At the HSE06 ΔSCF on r²SCAN geometries level, a Zn atom (neighbours O at 1.82, 1.85 and 1.91 Å; nearest metal Zn at 2.94 Å; 3.29 Å from the defect) at an O vacancy (charge +2; the missing O was bonded to 3 In and 1 Zn; nearest metals Zn at 2.1 Å, In at 2.4 Å, In at 2.6 Å, In at 2.7 Å and Zn at 2.8 Å) in a-InZnO (In:Zn = 1:1) (remark: not checked against measurements; a learned potential made the glass; without the cell's charged background, about 0.2 eV higher per unit of positive charge) shows a ΔEB(Zn 2p) with respect to the pristine-film Zn average of 0.44 eV.

At the r²SCAN ΔSCF level, a Zn atom (neighbours O at 1.96, 1.98, 2.01 and 2.05 Å; nearest metal Zn at 3.05 Å; 2.05 Å from the defect) at an O vacancy (charge +2; the missing O was bonded to 1 Ga and 3 Zn; nearest metals Zn at 2.1 Å, Zn at 2.4 Å, Ga at 2.5 Å, Ga at 2.9 Å and Zn at 3.2 Å) in a-InGaZnO (In:Ga:Zn = 1:3:6) (remark: not checked against measurements; a learned potential made the glass; the structure isn't a minimum in HSE06; includes a lasting rearrangement of the glass; without the cell's charged background, about 0.2 eV higher per unit of positive charge) shows a ΔEB(Zn 2p) with respect to the pristine-film Zn average of 0.09 eV.

According to r²SCAN ΔSCF, a Zn atom (neighbours O at 1.89, 1.95 and 2.01 Å; H at 1.71 Å; nearest metal Zn at 2.75 Å; 1.71 Å from the defect) at an O vacancy holding two H (charge 0; as two H on metals; the missing O was bonded to 1 In and 3 Zn; nearest metals Zn at 2.0 Å, Zn at 2.1 Å, In at 2.4 Å, Zn at 2.6 Å and Zn at 2.6 Å) in a-InZnO (In:Zn = 1:5) (remark: not checked against measurements; a learned potential made the glass) has a ΔEB(Zn 2p) with respect to the pristine-film Zn average of 0.13 eV.

At the r²SCAN ΔSCF level, a Zn atom (neighbours O at 1.97, 2.01 and 2.03 Å; H at 1.61 Å; nearest metal Ga at 3.05 Å; 1.61 Å from the defect) at an O vacancy holding two H (charge +2; as one H on metal and a hydroxyl; the missing O was bonded to 2 In, 1 Ga and 1 Zn; nearest metals Zn at 1.9 Å, In at 2.2 Å, Ga at 2.4 Å, In at 2.6 Å and Zn at 3.2 Å) in amorphous In-Ga-Zn oxide (In:Ga:Zn = 2:1:2) (remark: not checked against measurements; a learned potential made the glass; without the cell's charged background, about 0.2 eV higher per unit of positive charge) shows a ΔEB(Zn 2p) with respect to the pristine-film Zn average of 0.48 eV.

At the PBEsol ΔSCF on HSE06 geometries level, a Zn atom (bonded to 4 O at 1.90 to 2.11 Å; 7.1 Å into the amorphous In3GaZn2O8 from the interface) in a stack of amorphous In3GaZn2O8 capped with amorphous Al2O3 (remark: atoms' shifts narrowly missed their lab check; one small model of the interface) shows a core-level shift (CLS) of Zn 2p from its mean binding energy at interior sites of the amorphous In3GaZn2O8 of 0.29 eV, an initial-state Zn 2p CLS (vs. a-In3GaZn2O8 interior average) of 0.23 eV and a final-state contribution to the Zn 2p core-level shift relative to the mean line inside the amorphous In3GaZn2O8 of 0.06 eV.

At the LAK ΔSCF on r²SCAN geometries level, a Zn atom (with a share of the trapped electrons; neighbours O at 1.99, 2.04, 2.04 and 2.19 Å; nearest metal In at 2.67 Å; 2.19 Å from the defect) at an O vacancy holding one H (charge -1; as H on metal; the missing O was bonded to 2 In, 1 Ga and 1 Zn; nearest metals In at 2.1 Å, Ga at 2.1 Å, Zn at 2.2 Å, In at 2.3 Å and Zn at 3.3 Å) in InGaZnO4 (amorphous) (remark: not checked against measurements; a learned potential made the glass; it may ionize in a larger cell; metals trap two of the electrons, and in HSE06 such forms are almost never as stable as charge +1; without the cell's charged background, about 0.2 eV higher per unit of positive charge) shows a ΔEB(Zn 2p) with respect to the pristine-film Zn average of -0.46 eV.

At the HSE06 ΔSCF on r²SCAN geometries level, a Zn atom (with a share of the trapped electrons; neighbours O at 1.97, 2.09 and 2.11 Å; nearest metal Zn at 2.42 Å; 1.53 Å from the defect) at an O vacancy holding one H (charge -1; as H on metal; the missing O was bonded to 4 Zn; nearest metals Zn at 1.5 Å, Zn at 1.7 Å, In at 2.1 Å, Zn at 2.7 Å and Zn at 3.3 Å) in a-InGaZnO (In:Ga:Zn = 1:1:4) (remark: not checked against measurements; a learned potential made the glass; it may ionize in a larger cell; metals trap two of the electrons, and in HSE06 such forms are almost never as stable as charge +1; without the cell's charged background, about 0.2 eV higher per unit of positive charge) shows a ΔEB(Zn 2p) with respect to the pristine-film Zn average of -0.37 eV.

At the r²SCAN ΔSCF level, a Zn atom (neighbours O at 1.91, 1.93, 1.98 and 2.08 Å; nearest metal Zn at 2.87 Å) in a-InGaZnO (In:Ga:Zn = 2:2:1) (defect-free, quenched sample 1) (remark: not checked against measurements; a learned potential made the glass) shows a ΔEB(Zn 2p) with respect to the pristine-film Zn average of 0.20 eV.

At the r²SCAN ΔSCF level, a Zn atom (neighbours O at 1.83, 1.85 and 1.99 Å; nearest metal Ga at 2.75 Å; 2.39 Å from the defect) at an O vacancy (charge +2; the missing O was bonded to 1 Ga and 2 Zn; nearest metals Zn at 2.4 Å, Zn at 2.5 Å, Ga at 3.0 Å, Zn at 3.6 Å and Zn at 3.6 Å) in a-InGaZnO (In:Ga:Zn = 1:1:2) (remark: not checked against measurements; a learned potential made the glass; without the cell's charged background, about 0.2 eV higher per unit of positive charge) shows a ΔEB(Zn 2p) with respect to the pristine-film Zn average of 0.76 eV.

At the r²SCAN ΔSCF level, a Zn atom (neighbours O at 1.87, 2.02 and 2.31 Å; H at 1.60 Å; nearest metal Zn at 2.88 Å; 1.6 Å from the defect) at an O vacancy holding one H (charge +1; as H on metal; the missing O was bonded to 3 In and 1 Zn; nearest metals Zn at 1.8 Å, In at 2.2 Å, In at 2.3 Å, In at 2.5 Å and In at 3.6 Å) in amorphous In-Ga-Zn oxide (In:Ga:Zn = 5:1:3) (remark: not checked against measurements; a learned potential made the glass; without the cell's charged background, about 0.2 eV higher per unit of positive charge) shows a ΔEB(Zn 2p) with respect to the pristine-film Zn average of 0.83 eV.

At the r²SCAN ΔSCF level, a Zn atom (neighbours O at 1.94, 1.98 and 2.05 Å; H at 1.73 Å; nearest metal Zn at 3.07 Å; 1.73 Å from the defect) at an O vacancy holding two H (charge +2; as one H on metal and a hydroxyl; the missing O was bonded to 4 In and 1 Zn; nearest metals Zn at 2.0 Å, In at 2.3 Å, In at 2.6 Å, In at 2.7 Å and In at 2.8 Å) in a-InZnO (In:Zn = 5:1) (remark: not checked against measurements; a learned potential made the glass; without the cell's charged background, about 0.2 eV higher per unit of positive charge) shows a ΔEB(Zn 2p) with respect to the pristine-film Zn average of 0.47 eV.

At the LAK ΔSCF on r²SCAN geometries level, a random atom in a-InGaZnO (In:Ga:Zn = 5:1:6) (defect-free) (remark: not checked against measurements; a learned potential made the glass) shows a Zn 2p ⟨ΔEb⟩ over the 3 sites with bonds to 5 O (zero at the mean Zn binding energy of the film without defects) of -0.08 eV.

At the LAK ΔSCF on r²SCAN geometries level, a Zn atom (neighbours O at 1.89, 1.93 and 2.08 Å; H at 1.72 Å; nearest metal In at 2.93 Å; 1.72 Å from the defect) at an O vacancy holding two H (charge +2; as one H on metal and a hydroxyl; the missing O was bonded to 3 In and 1 Zn; nearest metals Zn at 1.8 Å, In at 2.1 Å, In at 2.4 Å, In at 2.4 Å and Ga at 3.8 Å) in a-InGaZnO (In:Ga:Zn = 2:1:1) (remark: not checked against measurements; a learned potential made the glass; without the cell's charged background, about 0.2 eV higher per unit of positive charge) shows a ΔEB(Zn 2p) with respect to the pristine-film Zn average of 0.39 eV.

At the HSE06 ΔSCF on r²SCAN geometries level, a defect pair of the hydrogen interstitial and a zinc-for-gallium substitution in wurtzite GaN in P63mc (charge 0, atom: Zn with 1 H at 1.81 Å and 3 N at 1.94 Å, part of the defect) (remark: such values missed their lab check, which had only other elements) shows a ΔEB(Zn 2p) relative to Zn_Ga (q = -1) of 1.39 eV.

At the LAK ΔSCF on r²SCAN geometries level, a Zn atom (neighbours O at 1.93, 1.94, 1.95 and 2.03 Å; nearest metal Ga at 3.10 Å) in a-InGaZnO (In:Ga:Zn = 1:2:1) (defect-free, quenched sample 3) (remark: not checked against measurements; a learned potential made the glass) shows a ΔEB(Zn 2p) with respect to the pristine-film Zn average of -0.42 eV.

According to r²SCAN ΔSCF, a Zn atom (with a share of the trapped electrons; neighbours O at 1.95 and 2.11 Å; H at 2.01 Å; nearest metal Ga at 2.39 Å; 1.44 Å from the defect) at an O vacancy holding one H (charge -1; as H on metal; the missing O was bonded to 1 Ga and 3 Zn; nearest metals Zn at 1.4 Å, Zn at 1.9 Å, Zn at 2.0 Å, Ga at 2.3 Å and Zn at 3.3 Å) in a-GaZnO (Ga:Zn = 1:5) (remark: not checked against measurements; a learned potential made the glass; it may ionize in a larger cell; metals trap two of the electrons, and in HSE06 such forms are almost never as stable as charge +1; without the cell's charged background, about 0.2 eV higher per unit of positive charge) has a ΔEB(Zn 2p) with respect to the pristine-film Zn average of 0.18 eV.

At the HSE06 ΔSCF on r²SCAN geometries level, the metal atom (of those within 4 Å) whose 1s level changes most at interstitial H (charge +1) in a-InGaZnO (In:Ga:Zn = 3:1:2) (remark: not checked against measurements; a learned potential made the glass; without the cell's charged background, about 0.2 eV higher per unit of positive charge; some sites include a lasting rearrangement of the glass) shows an average Zn 2p binding energy shift for 6 sites occupied by Zn, with respect to the Zn average in the defect-free film of 0.17 eV, a lowest Zn 2p chemical shift from the mean zinc binding energy in the defect-free film (6 sites where the atom is zinc) of -0.52 eV and a Zn 2p chemical shift with respect to the average Zn 2p binding energy in the defect-free film, highest of 6 sites where that atom is zinc of 0.49 eV.

At the HSE06 ΔSCF on r²SCAN geometries level, a defect pair of a zinc vacancy and a sulfur-for-oxygen substitution in B4 ZnO (charge -2, atom: Zn with 3 O at 1.98 to 1.99 Å and 1 S at 2.24 Å, 2.2 Å from the defect) (remark: such values missed their lab check, which had only other elements) shows a change in zinc 2p binding energy from its perfect-crystal value of -0.73 eV.

According to r²SCAN ΔSCF on HSE06 geometries, a Zn atom (bonded to 3 O at 1.86 to 1.94 Å; 3.4 Å from the defect's centre; 1.8 Å into the amorphous InGaZn4O7 from the interface) at an O vacancy with 2 N in place of 2 O beside it (charge +2; 1.2 Å into the amorphous Al2O3 from the interface) in a stack of amorphous InGaZn4O7 capped with amorphous Al2O3 (remark: atoms' shifts narrowly missed their lab check; one small model of the interface; includes a wider rearrangement of the stack) has a Zn 2p core-level shift relative to the same atom in the defect-free structure of 0.51 eV.

At the r²SCAN ΔSCF level, a Zn atom (neighbours O at 1.88, 1.91, 1.94 and 2.12 Å; nearest metal Ga at 2.88 Å; 2.39 Å from the defect) at interstitial H (charge +1; as a hydroxyl; nearest metals Zn at 2.4 Å, Zn at 2.4 Å, In at 2.7 Å, In at 2.8 Å and In at 2.8 Å) in amorphous In-Ga-Zn oxide (In:Ga:Zn = 2:1:3) (remark: not checked against measurements; a learned potential made the glass; without the cell's charged background, about 0.2 eV higher per unit of positive charge) shows a ΔEB(Zn 2p) with respect to the pristine-film Zn average of 0.12 eV.

According to r²SCAN ΔSCF, a Zn atom (neighbours O at 1.95, 1.99 and 2.18 Å; H at 1.55 Å; nearest metal Zn at 2.73 Å; 1.55 Å from the defect) at interstitial H (charge -1; as H on metal; nearest metals Zn at 1.5 Å, In at 2.2 Å, Zn at 2.5 Å, In at 2.6 Å and Zn at 2.8 Å) in a-InZnO (In:Zn = 1:2) (remark: not checked against measurements; a learned potential made the glass; usually not the lowest form at this charge; includes a lasting rearrangement of the glass; without the cell's charged background, about 0.2 eV higher per unit of positive charge) has a ΔEB(Zn 2p) with respect to the pristine-film Zn average of 0.30 eV.

At the r²SCAN ΔSCF level, a Zn atom (neighbours O at 2.00, 2.02, 2.12, 2.16 and 2.17 Å; nearest metal Zn at 2.82 Å) in a-GaZnO (Ga:Zn = 1:2) (defect-free, quenched sample 2) (remark: not checked against measurements; a learned potential made the glass) shows a ΔEB(Zn 2p) with respect to the pristine-film Zn average of 0.01 eV.

At the r²SCAN ΔSCF level, a Zn atom (neighbours O at 1.94, 2.01, 2.06, 2.10 and 2.22 Å; nearest metal Zn at 2.79 Å; 2.58 Å from the defect) at interstitial H (charge +1; as a hydroxyl; nearest metals Ga at 2.5 Å, Zn at 2.6 Å, Ga at 2.8 Å, Ga at 3.4 Å and Zn at 3.5 Å) in amorphous Ga-Zn oxide (Ga:Zn = 5:1) (remark: not checked against measurements; a learned potential made the glass; includes a lasting rearrangement of the glass; without the cell's charged background, about 0.2 eV higher per unit of positive charge) shows a ΔEB(Zn 2p) with respect to the pristine-film Zn average of -0.21 eV.

At the LAK ΔSCF on r²SCAN geometries level, a Zn atom (neighbours O at 1.87, 1.95, 1.96 and 2.09 Å; nearest metal In at 2.94 Å) in a-InGaZnO (In:Ga:Zn = 4:1:1) (defect-free, quenched sample 4) (remark: not checked against measurements; a learned potential made the glass) shows a ΔEB(Zn 2p) with respect to the pristine-film Zn average of 0.29 eV.